DFT results

Calculations on N_O–F_O in Ga1 In1 O4 Zn1 (P2/m, no. 10) (Ga and Zn ordered in rows, charge +1, spin 1/2, on the O site with 2 Ga and 2 Zn at a mean 2.03 Å and the O site with 3 In and 1 Zn at a mean 2.12 Å, about Cs symmetry, nucleus: In with 5 O at 2.10 to 2.20 Å and 1 F at 2.30 Å, 3.3 Å from the atom with the most spin) with DD-PBE0 on HSE06 geometries yield a quadrupole coupling eQVzz/h of ¹¹⁵In of 183 MHz and a net spin on the atom (in its Voronoi cell) of -0.001 electrons.

Calculations on the Co_In defect in bixbyite In2O3 (charge 0, spin 2, on the In site with 6 O at a mean 2.18 Å, about S6 symmetry, nucleus: In with 6 O at 2.17 to 2.19 Å, 5.07 Å from the atom with the most spin, mean of 6 alike) with DD-PBE0 on HSE06 geometries yield a quadrupole coupling eQVzz/h of ¹¹⁵In of 153 MHz and a net spin on the atom (in its Voronoi cell) of 0.000 electrons.